First-principles data

r²SCAN run on Ru₄InSb₁₂ (space group Im-3) finished: average volume of ruthenium atoms by Bader partitioning = 19.5 Å^3, average volume of indium atoms by Bader partitioning = 24.9 Å^3, average volume of antimony atoms by Bader partitioning = 25.6 Å^3
r²SCAN run on Ca3Ag3Al (space group C2/m) finished: average volume of calcium atoms by Bader partitioning = 16.2 Å^3, average volume of silver atoms by Bader partitioning = 36.7 Å^3, average volume of aluminum atoms by Bader partitioning = 18.6 Å^3
r²SCAN run on VFe5Rh6 (space group P2/m) finished: average volume of vanadium atoms by Bader partitioning = 9.6 Å^3, average volume of iron atoms by Bader partitioning = 10.4 Å^3, average volume of rhodium atoms by Bader partitioning = 16.6 Å^3
r²SCAN run on AuZr₆N₄ (space group Cmcm) finished: average volume of gold atoms by Bader partitioning = 28.1 Å^3, average volume of zirconium atoms by Bader partitioning = 13.4 Å^3, average volume of nitrogen atoms by Bader partitioning = 13.0 Å^3